First-principles data

ωB97M-V//r²SCAN+rVV10 gives SiI4/α-Al2O3(0001) (clean surface) (coverage 0.73 per nm², reacted: split into SiI3 (on Al and O) and I (on Al), 1 I-Si bond opened) (remark: not checked against measurements; other products may be lower) a reactive adsorption energy from the gas (negative if exothermic) of -2.90 eV. DD-RSH-CAM gives a Si atom occupying a N lattice site in Al3YN4 (Cm) (an ordered alloy, on the 2a site with 4 Al neighbours at a mean 2.02 Å) (remark: this charge state isn't settled) a distance from the Si atom to its nearest neighbour, N (charge +5) of 1.72 Å, a displacement of the Si atom from the lattice site (charge +5) of 1.85 Å, a distance from the Si atom to its nearest neighbour, N (charge +4) of 1.73 Å, a displacement of the Si atom from the lattice site (charge +4) of 1.92 Å, a distance from the Si atom to its nearest neighbour, Al (charge 0) of 2.44 Å and a displacement of the Si atom from the lattice site (charge 0) of 0.24 Å.